| Compound | Symmetry | System | Method | Surface energy σ [J/m2] |
|---|---|---|---|---|
| W5Mo7 | C2/m | (100) surface, 13.3 Å film | EAM (force field) | 2.4 |